* cubic Si [Fd-3m, cubic], hafnium interstitial at the 30° Shockley partial, Burgers vector 1/6⟨112⟩, line along ⟨110⟩, glide plane (111), core structure: glide set, with its core atoms paired along the line, one defect per 15.4 Å of line: DFT (r2SCAN) distance between Hf and its closest neighboring atom at the core, charge +1 2.55 Å, Loewdin partial charge of the hafnium atom at the dislocation core, for overall defect charge +1 0.33 e, m_Hirshfeld(Hf) at the dislocation core, q = +1 0.31 Bohr magnetons, separation between the most favourable binding site and the centre of the dislocation core in charge state +1 0.9 Å, excess Voronoi volume of its most stable site in the clean dislocation core, for charge state +1 4.4 %